Simulation summary

tetragonal MgZnTe2 [P-4m2], gallium on the zinc site, 1/8 substitution by r2SCAN meta-GGA → net spin magnetic moment per cell 0.926 μB, maximum site-projected spin moment 0.226 μB
hexagonal GaAl2N3 [P63mc], carbon on the nitrogen site (next to 1 Al and 3 Ga), 5.56% C substitution by GGA-PBE (remark: doubtful) → net spin magnetic moment per cell 0.120 μB, maximum site-projected spin moment 0.030 μB
hexagonal silicon(IV) oxide (SiO2) [P6322], boron on the silicon site, 1/12 substitution by DFT-LDA → net spin magnetic moment per cell 1 μB, maximum site-projected spin moment 0.161 μB
trigonal Mg2VBr6 [P-31m], selenium on the bromine site, 16.7% Se substitution by GGA-PBEsol → net spin magnetic moment per cell 2 μB, maximum site-projected spin moment 2.034 μB